Computed values

With r²SCAN, we obtain for an O atom (bonded to 1 In and 3 Zn; 3.76 Å from the defect) at an O vacancy (charge 0; the missing O was bonded to 1 In and 3 Zn; nearest metals Zn at 1.7 Å, Zn at 1.8 Å, In at 2.2 Å, Zn at 2.7 Å and In at 3.0 Å) in a-In-Zn-O (cation ratio In:Zn = 1:2) (remark: such values missed their lab check; a learned potential made the glass; it may ionize in a larger cell; includes a lasting rearrangement of the glass) a ¹⁷O quadrupole coupling C_Q (eQV_zz/h) of -1.52 MHz and an EFG asymmetry parameter η of 0.54.

With r2SCAN+rVV10//rev-vdW-DF2, we obtain for the reaction Al(iPr-amd)I2* → AlI2* + iPr-amd* on Al/Cu-terminated θ-CuAl2(101) (iPr-amd: N,N'-diisopropylacetamidinate) (remark: this method puts whole depositions too far uphill) a reaction energy E_rxn, non-interacting separate adsorbates of 0.19 eV.